First-principles data

According to PBEsol on r2SCAN geometries, substitutional titanium on an zirconium site in a-Ru50Zr50 (site average) (remark: not checked against measurements; a learned potential made the glass; only 1 site gave a value; sites were chosen for an easy hop of the host's atom) has a binding energy with an adjacent zirconium vacancy, positive when binding is favorable of -0.16 eV and a migration barrier into a neighboring Zr vacancy of 0.34 eV.

At the r²SCAN level, substitutional boron on an zirconium site in a-ZrB2 (site average) (remark: not checked against measurements; a learned potential made the glass; some hops differ from the host atom's; some hops don't start from their lowest state; sites were chosen for an easy hop of the host's atom) shows a binding energy with an adjacent zirconium vacancy, positive when binding is favorable of -0.16 eV and a vacancy-mechanism activation energy referenced to Zr self-diffusion, ΔE_m − E_b with E_b positive for attraction of -0.29 eV.